Simulation summary

* Al1 Mo1 Zn2 (P4/mmm), +1.5% shear, axes [100] and [001]: hybrid DFT (HSE06) lowest optical phonon at the zone centre (negative if imaginary) 169.8 cm⁻¹
* Sr2Sb2O2S3 (C2/m), -2.4% biaxial strain in the (001) plane: DFT (PBEsol) lowest optical phonon at the zone centre (negative if imaginary) 64.15 cm⁻¹
* C1 Si2 W2 Y1 (P4/mmm): SevenNet-l3i5 (machine-learned potential) lowest optical phonon at the zone centre (negative if imaginary) 91.31 cm⁻¹
* Ge2 Pt3 Si1 Ti3 (I-4m2): DFT (r2SCAN) lowest optical phonon at the zone centre (negative if imaginary) 93.47 cm⁻¹
* Se1 Te1 Zn2 (Pmmn): DFT (PBEsol) lowest optical phonon at the zone centre (negative if imaginary) -61.54 cm⁻¹
* K3PSe3S (Cm): DFT (PBEsol) lowest optical phonon at the zone centre (negative if imaginary) 48.23 cm⁻¹, mean electronic relative permittivity 4.257, long-wavelength refractive index (mean over directions) 2.063
* Ga1 O1 Sc3 (P6_3/mmc): DFT (PBEsol) lowest optical phonon at the zone centre (negative if imaginary) 79.74 cm⁻¹
* ZnCd3Te4 (Amm2): DFT (PBEsol) lowest optical phonon at the zone centre (negative if imaginary) 27.72 cm⁻¹, mean lattice thermal conductivity at 300 K 4.509 W/(m K), mean lattice thermal conductivity at 300 K with a single isotope of each element 4.586 W/(m K)
* HP-LaPdSn: DFT (r2SCAN) lowest optical phonon at the zone centre (negative if imaginary) 76.47 cm⁻¹
* Pd1 V8 (I4/mmm), under an applied pressure of 4.5 GPa: DFT (PBEsol) lowest optical phonon at the zone centre (negative if imaginary) 150.7 cm⁻¹
* Pb2 S1 Se1 Sn2 Te2 (Pm): rVV10 lowest optical phonon at the zone centre (negative if imaginary) 15.27 cm⁻¹
* As2 Ba1 Cd1 Sr1 (Cmc2_1), -3% equibiaxial strain in (001), other strain components zero: PET-OMat-S (machine-learned potential) lowest optical phonon at the zone centre (negative if imaginary) 61.85 cm⁻¹